Computed values

We ran r²SCAN+rVV10 on a surface Si atom (bonded to 3 Si, and to O of the adsorbate; 2.4 Å below the adsorbate-free surface's top heavy atom) beside reacted MoO2Cl2 (split into Cl2MoO (on O) and O (on Si)) on (111) face of silicon in which each topmost atom carries one OH (surface coverage 0.87 nm⁻²) (remark: an idealized termination; other products may be lower) and found that its shortest bond length Si-Si is 2.30 Å, its longest bond length Si-Si is 2.37 Å and its bond length Si-O (to the adsorbate) is 1.72 Å. When a surface Si atom (bonded to 2 Si and 3 Ti, and to S of the adsorbate; 0.1 Å below the adsorbate-free surface's top heavy atom) beside adsorbed atomic S on bare C54-TiSi2(001) (coverage 0.64 per nm²) is calculated with r²SCAN+rVV10 (remark: the thin slab distorts; the surface is metastable, as it has a lower form), the shortest bond length Si-Si is 2.47 Å, the longest bond length Si-Si is 2.51 Å, the shortest bond length Si-Ti is 2.52 Å, the longest bond length Si-Ti is 2.73 Å and the bond length Si-S (to the adsorbate) is 2.24 Å.